Q: What does r2SCAN give for Ru2WReO8 in Pnn2, No. 34?
A: The maximum atomic magnetic moment μ_max is 0.36 μ_B, the μ_0M_s is 0.00 T, the Fermi-level spin polarization magnitude is 0.00 % and the FM stabilisation energy against the most favourable competing order is -21 meV per magnetic atom.

Task: estimate the r2SCAN+rVV10 result for NbCo2As3 in R-3m, No. 166.
Answer: maximum atomic magnetic moment μ_max 0.73 μ_B, μ_0M_s 0.00 T, Fermi-level spin polarization magnitude 0.00 % and FM stabilisation energy against the most favourable competing order -6 meV per magnetic atom

Task: estimate the r2SCAN+U+rVV10 result for VSbO4Se in P1.
Answer: maximum atomic magnetic moment μ_max 1.54 μ_B, μ_0M_s 0.00 T and FM stabilisation energy against the most favourable competing order -5 meV per magnetic atom

Task: estimate the r2SCAN result for YZrFe3Al in P6_3mc, No. 186.
Answer: maximum atomic magnetic moment μ_max 2.52 μ_B, μ_0M_s 0.00 T, Fermi-level spin polarization magnitude 0.00 % and FM stabilisation energy against the most favourable competing order -76 meV per magnetic atom

Task: estimate the r2SCAN+rVV10 result for Y2NiSnSe6 in C2, No. 5.
Answer: maximum atomic magnetic moment μ_max 1.07 μ_B, μ_0M_s 0.01 T and Fermi-level spin polarization magnitude 2 %

Task: estimate the r2SCAN result for MnBe4Al in P63mc.
Answer: maximum atomic magnetic moment μ_max 2.80 μ_B, μ_0M_s 0.00 T, Fermi-level spin polarization magnitude 0.00 % and FM stabilisation energy against the most favourable competing order -96 meV per magnetic atom

Task: estimate the r2SCAN result for Mn4Fe5 in P-3m1, No. 164.
Answer: maximum atomic magnetic moment μ_max 3.19 μ_B, μ_0M_s 0.81 T, Fermi-level spin polarization magnitude 24 % and FM stabilisation energy against the most favourable competing order -85 meV per magnetic atom

Task: estimate the r2SCAN+U result for LiCuO2 in R-3m, No. 166.
Answer: maximum atomic magnetic moment μ_max 0.98 μ_B, μ_0M_s 0.00 T and FM stabilisation energy against the most favourable competing order -11 meV per magnetic atom

Q: What does PBEsol give for Co2NiAl2 in I4mm, No. 107 (remark: the magnetic order is undecided)?
A: The maximum atomic magnetic moment μ_max is 0.72 μ_B, the μ_0M_s is 0.19 T, the Fermi-level spin polarization magnitude is 65 % and the FM stabilisation energy against the most favourable competing order is 1 meV per magnetic atom.

Task: estimate the r2SCAN result for TiCo2As in Fm-3m, No. 225 (remark: the magnetic order is undecided).
Answer: maximum atomic magnetic moment μ_max 1.36 μ_B, μ_0M_s 0.65 T and Fermi-level spin polarization magnitude 36 %

Q: What does r2SCAN give for antiperovskite Ce3AlN in Pm-3m (remark: the magnetic order is undecided)?
A: The maximum atomic magnetic moment μ_max is 0.77 μ_B, the μ_0M_s is 0.26 T, the Fermi-level spin polarization magnitude is 58 % and the FM stabilisation energy against the most favourable competing order is -0.2 meV per magnetic atom.

Task: estimate the r2SCAN+U result for CrMoO5 in P-1.
Answer: maximum atomic magnetic moment μ_max 2.06 μ_B, μ_0M_s 0.00 T and FM stabilisation energy against the most favourable competing order -4 meV per magnetic atom

Q: What does r2SCAN+rVV10 give for ZrWS5 in Cmcm, No. 63?
A: The maximum atomic magnetic moment μ_max is 0.45 μ_B, the μ_0M_s is 0.00 T, the Fermi-level spin polarization magnitude is 0.00 % and the FM stabilisation energy against the most favourable competing order is -23 meV per magnetic atom.

Task: estimate the r2SCAN+rVV10 result for GeIr2O7 in Pnma, No. 62 (remark: the magnetic order is undecided).
Answer: maximum atomic magnetic moment μ_max 0.08 μ_B, μ_0M_s 0.05 T, Fermi-level spin polarization magnitude 2 % and FM stabilisation energy against the most favourable competing order 1 meV per magnetic atom

Q: What does r2SCAN give for MnFeGe2 in Pmm2, No. 25 (remark: the magnetic order is undecided)?
A: The maximum atomic magnetic moment μ_max is 2.44 μ_B, the μ_0M_s is 0.00 T, the Fermi-level spin polarization magnitude is 0.00 % and the FM stabilisation energy against the most favourable competing order is -2 meV per magnetic atom.

Task: estimate the r2SCAN+U result for AuV3O6 in Pmn2_1, No. 31 (remark: the magnetic order is undecided).
Answer: maximum atomic magnetic moment μ_max 1.03 μ_B, μ_0M_s 0.33 T, Fermi-level spin polarization magnitude 77 % and FM stabilisation energy against the most favourable competing order 0.0 meV per magnetic atom

Q: What does r2SCAN give for Au2RuO5 in Amm2, No. 38?
A: The maximum atomic magnetic moment μ_max is 0.80 μ_B, the μ_0M_s is 0.00 T and the Fermi-level spin polarization magnitude is 8 %.

Task: estimate the r2SCAN+U+rVV10 result for CuVMoI6 in Fdd2, No. 43.
Answer: maximum atomic magnetic moment μ_max 2.61 μ_B, μ_0M_s 0.00 T and FM stabilisation energy against the most favourable competing order -61 meV per magnetic atom

Q: What does r2SCAN give for CsMn2SbBr2 in Cmm2, No. 35?
A: The maximum atomic magnetic moment μ_max is 4.35 μ_B, the μ_0M_s is 0.10 T, the Fermi-level spin polarization magnitude is 73 % and the FM stabilisation energy against the most favourable competing order is -81 meV per magnetic atom.

Q: What does r2SCAN give for CrSi3 in C2/m (remark: the magnetic order is undecided)?
A: The maximum atomic magnetic moment μ_max is 0.56 μ_B, the μ_0M_s is 0.01 T, the Fermi-level spin polarization magnitude is 50 % and the FM stabilisation energy against the most favourable competing order is 0.0 meV per magnetic atom.

Q: What does r2SCAN give for Ru2IrO5 in Pm (remark: the magnetic order is undecided)?
A: The maximum atomic magnetic moment μ_max is 0.71 μ_B, the μ_0M_s is 0.01 T and the Fermi-level spin polarization magnitude is 3 %.

Task: estimate the r2SCAN result for ErRu3O9 in R-3m, No. 166 (remark: 4f moments left out).
Answer: maximum atomic magnetic moment μ_max 1.33 μ_B, μ_0M_s 0.00 T and FM stabilisation energy against the most favourable competing order -174 meV per magnetic atom

Q: What does r2SCAN give for La5Ni2As in C2/c, No. 15 (remark: the magnetic order is undecided)?
A: The maximum atomic magnetic moment μ_max is 0.02 μ_B, the μ_0M_s is 0.01 T and the Fermi-level spin polarization magnitude is 2 %.

Q: What does r2SCAN give for Zr3Tl2B4 in P-3m1?
A: The maximum atomic magnetic moment μ_max is 0.11 μ_B, the μ_0M_s is 0.06 T, the Fermi-level spin polarization magnitude is 28 % and the FM stabilisation energy against the most favourable competing order is 6 meV per magnetic atom.

Q: What does r2SCAN give for Mg2V3S5 in C2/m, No. 12?
A: The maximum atomic magnetic moment μ_max is 2.32 μ_B, the μ_0M_s is 0.00 T and the FM stabilisation energy against the most favourable competing order is -183 meV per magnetic atom.

Task: estimate the r2SCAN result for PuCuHg in P4/mmm.
Answer: maximum atomic magnetic moment μ_max 5.12 μ_B, μ_0M_s 0.00 T, Fermi-level spin polarization magnitude 0.00 % and FM stabilisation energy against the most favourable competing order -31 meV per magnetic atom

Task: estimate the r2SCAN result for YCo in P6_3/mmc, No. 194.
Answer: maximum atomic magnetic moment μ_max 1.36 μ_B, μ_0M_s 0.00 T, Fermi-level spin polarization magnitude 0.00 % and FM stabilisation energy against the most favourable competing order -42 meV per magnetic atom
In experiments on YCo (amorphous), the saturation moment per atom is 0.3 μB (film, 4.2 K).

Task: estimate the HSE06 result for LaAl7V6O18 in R-3, No. 148.
Answer: maximum atomic magnetic moment μ_max 2.06 μ_B, μ_0M_s 0.00 T and FM stabilisation energy against the most favourable competing order -373 meV per magnetic atom

Task: estimate the r2SCAN result for CrIr2 in I4/mmm, No. 139.
Answer: maximum atomic magnetic moment μ_max 2.47 μ_B, μ_0M_s 0.00 T, Fermi-level spin polarization magnitude 0.00 % and FM stabilisation energy against the most favourable competing order -231.7 meV per magnetic atom

Q: What does r2SCAN give for Nd2MgIrO6 in P2_1/c, No. 14 (remark: 4f moments left out; the magnetic order is undecided)?
A: The maximum atomic magnetic moment μ_max is 0.45 μ_B, the μ_0M_s is 0.00 T and the FM stabilisation energy against the most favourable competing order is 0.0 meV per magnetic atom.

Q: What does r2SCAN+U give for NiFeHTeO6 in P1?
A: The maximum atomic magnetic moment μ_max is 3.95 μ_B, the μ_0M_s is 0.35 T and the FM stabilisation energy against the most favourable competing order is -37 meV per magnetic atom.

Q: What does r2SCAN give for HfMnSn2 in C2/m, No. 12 (remark: the magnetic order is undecided)?
A: The maximum atomic magnetic moment μ_max is 3.77 μ_B, the μ_0M_s is 0.04 T, the Fermi-level spin polarization magnitude is 8 % and the FM stabilisation energy against the most favourable competing order is -1 meV per magnetic atom.